Simulation summary

We ran DFT-PBEsol on SnPbSi2Ge4 (#156) (periodic 1/1 multilayer) and found that its calculated band gap is 0.00 eV.